Computed values

| crystal | symmetry | theory | result | expt. |
|---|---|---|---|---|
| ordered Ta₁.₅Nb₀.₅Se | P4mm, No. 99 | vdW-DF-cx | ρ_calc 11.92 g/cc; energy relative to competing phases 4 meV atom⁻¹; electronic DOS g(E_F) 0.58 per eV per atom | - |
| BiHf₂ | C2/m, No. 12 | r2SCAN+rVV10 | ρ_calc 13.52 g/cc; energy relative to competing phases -28 meV atom⁻¹; cohesive energy 5.55 eV/atom; electronic DOS g(E_F) 0.39 per eV per atom | - |
| MoLi₃O₄ | I4̄2m, No. 121 | r2SCAN | ρ_calc 4.17 g/cc; energy relative to competing phases 59 meV atom⁻¹; cohesive energy 4.93 eV/atom | - |
| double perovskite CaBa₂TeO₆ | - | r2SCAN | ρ_calc 6.01 g/cc; energy relative to competing phases -93 meV atom⁻¹; cohesive energy 5.18 eV/atom | density 6.04 g/cm³ (perovskite-type, X-ray density) |
| AlCoMn₂ | F4̄3m, No. 216 | r2SCAN | ρ_calc 6.54 g/cc; energy relative to competing phases 29 meV atom⁻¹; cohesive energy 3.98 eV/atom; electronic DOS g(E_F) 0.23 per eV per atom | - |
| NiNaIO₆ | P312, No. 149 | r2SCAN+U | ρ_calc 4.62 g/cc | - |
| HfY₄N₅ | I4, No. 79 | r2SCAN | ρ_calc 7.22 g/cc; energy relative to competing phases 12 meV atom⁻¹; cohesive energy 6.65 eV/atom; electronic DOS g(E_F) 0.14 per eV per atom | - |
| Li3CuF6 | R-3 | r2SCAN | ρ_calc 3.30 g/cc; energy relative to competing phases 8 meV atom⁻¹; cohesive energy 3.98 eV/atom | - |
| TbAu2TlAs2 | P-3m1 | r2SCAN | ρ_calc 10.53 g/cc; energy relative to competing phases 51 meV atom⁻¹; electronic DOS g(E_F) 0.12 per eV per atom | - |
| Sr3MgIn | Cmcm | LDA | ρ_calc 3.83 g/cc; energy relative to competing phases 22 meV atom⁻¹; electronic DOS g(E_F) 0.67 per eV per atom | - |
| SnFe₃ | P6₃/mmc, No. 194 | OFR2 | ρ_calc 8.77 g/cc; electronic DOS g(E_F) 0.52 per eV per atom | - |
| SnAlMn | P4/nmm, No. 129 | r2SCAN | ρ_calc 6.06 g/cc; energy relative to competing phases 122 meV atom⁻¹; cohesive energy 3.45 eV/atom; electronic DOS g(E_F) 0.59 per eV per atom | - |
| MnPt7 | Fm-3m | r2SCAN | ρ_calc 19.44 g/cc; energy relative to competing phases -2 meV atom⁻¹; cohesive energy 5.62 eV/atom; electronic DOS g(E_F) 1.15 per eV per atom | - |
| scheelite thorium germanate | - | r2SCAN | ρ_calc 7.99 g/cc; energy relative to competing phases -8 meV atom⁻¹; cohesive energy 6.54 eV/atom | density 7.98 g/cm³ (scheelite (α), directly measured density) |
| PtY₄Te | Pnma, No. 62 | r2SCAN | ρ_calc 6.98 g/cc; energy relative to competing phases 43 meV atom⁻¹; cohesive energy 5.08 eV/atom; electronic DOS g(E_F) 0.80 per eV per atom | - |
| B2 PdMg | - | r2SCAN | ρ_calc 6.91 g/cc; energy relative to competing phases -78 meV atom⁻¹; cohesive energy 3.62 eV/atom; electronic DOS g(E_F) 0.40 per eV per atom | - |